Simulation summary

Within r2SCAN, La2CeIr9 (space group R3m) is found to have a formation enthalpy of -0.6 eV/atom. A neutral Ag monovacancy (6-fold site) in BaAg5 (space group P6/mmm) (36-atom cell) was studied in PBEsol, where its average displacement of first-nearest-neighbor atoms away from the defect site equals 0.001 Å and its maximum host-atom displacement equals 0.211 Å. Within PBE, neutral Si on the Ge site (next to 1 Pb and 3 Si) in PbSiGe2 (space group P3m1) (32-atom cell, from the pure elements) is found to have a formation energy E_f of 0.2 eV. Within GFN1-xTB (tight binding), a neutral Li interstitial in Mo2SSe3 (space group P3m1) (24-atom cell) (remark: doubtful: it relaxed to a cell whose proportions differ from the given one's by over 8%) is found to have a calculated energy separation between the highest filled and lowest empty states of 0.000 eV. A (11-20) slab of Zn3SSeTe (space group P3m1) (8.2 Å film) was studied in HSE06, where its VBM depth below vacuum equals 6.1 eV. KAgO2 (space group P21/c) was studied in r2SCAN (remark: doubtful: it includes the strain energy of another functional's geometry), where its formation enthalpy equals -0.7 eV/atom. A slab model of the (001) surface of FeSb2 (about 8 Å thick, with Cr for the outermost Fe) was studied in PBE, where its density of states within about 0.2 eV of the Fermi energy equals 0.959 states/eV per atom, its spin polarization around the Fermi energy equals -21.94 % and its highest spin moment of any atom equals 3.358 Bohr magnetons. A (110) slab of tetragonal SiS2 (11.4 Å film) was studied in PBEsol, where its EA equals 4.3 eV. An As-on-Se substitution (site 1 of 4) in a sheet of Sn2GeS2Se4 (25% As) was studied in HSE06, where its calculated energy separation between the highest filled and lowest empty states equals 0.000 eV. Within PBE, Mg2Zn2SnSiO8 (space group Imm2) is found to have a formation enthalpy of -2.1 eV/atom. MgZnSe2 (space group P3m1) was studied in PBEsol, where its lattice parameter along the a axis equals 4.081 Å and its unit-cell parameter c equals 20.15 Å. Within LDA, a neutral Ti-on-Zr antisite in ZrTiO4 (space group Pnc2) (24-atom cell, from the pure elements) (remark: doubtful: it includes the strain energy of another functional's geometry) is found to have a formation energy E_f of 1.5 eV.